{"compound": "NiAs-type platinum monobismuthide", "method": "r2SCAN+SOC", "remark": "not checked against measurements", "squared Drude plasma energy (along a) [eV²]": 45.1, "squared Drude plasma energy (along c) [eV²]": 33.6}
{"compound": "dizirconium silicide", "space_group": "I4/mcm", "method": "r2SCAN+SOC", "remark": "not checked against measurements", "squared Drude plasma energy (along a) [eV²]": 7.78, "squared Drude plasma energy (along c) [eV²]": 22.0}
{"compound": "PbTi2C", "space_group": "P63/mmc", "method": "DFT-PBEsol", "remark": "not checked against measurements", "squared Drude plasma energy (along a) [eV²]": 25.0, "squared Drude plasma energy (along c) [eV²]": 7.63}
{"compound": "Ru2Si", "space_group": "Pnma", "method": "RPBE", "remark": "not checked against measurements", "squared Drude plasma energy (along a) [eV²]": 7.92, "squared Drude plasma energy (along b) [eV²]": 17.3, "squared Drude plasma energy (along c) [eV²]": 9.93}